DFT results

We ran HSE06 ΔSCF on r2SCAN+rVV10 geometries on a C atom (in C10H15Sr; bonded to 3 H and C; one of 5 alike) of reacted Sr(C5Me5)2 (split into C10H15Sr (on O) and C10H16 (with H from the slab, with no bond to the surface)) on (101) face of alpha-cristobalite SiO2 carrying 4.9 hydroxyls per square nanometre as single silanols (θ = 0.61 nm⁻²) (remark: not checked against measurements; other products may be lower) and found that its core-level C 1s binding-energy shift (relative to C bonded to 3 H and C in gaseous Sr(C5Me5)2) is -0.44 eV.